Li2CdGeSe2Te2 in Fmm2 by SevenNet-0 (machine-learned potential) -> volume per atom 29 Å^3/atom
tetragonal ZnCoZrSc in P4mm, tetragonal by MS1 -> DOS near EF (about ±0.2 eV) 0.706 states/eV per atom, mean magnitude of the group velocity on the Fermi surface 2.902 10⁵ m/s, spin polarisation of the electronic states near the Fermi level 1.39 %, maximum local spin moment 1.485 μB